{"formula": "orthorhombic Zn2CuLa", "sg": "#63", "xc": "r²SCAN", "density of states at the Fermi level [per eV per atom]": 0.42}
{"formula": "La6Sb3As2P", "sg": "C2/m", "xc": "r²SCAN+rVV10", "density of states at the Fermi level [per eV per atom]": 0.066}
{"formula": "tetragonal In4Pd15V", "sg": "#123", "xc": "r²SCAN", "density of states at the Fermi level [per eV per atom]": 0.63}
{"formula": "tetragonal ZnNiV", "sg": "#107", "xc": "r²SCAN", "density of states at the Fermi level [per eV per atom]": 0.73}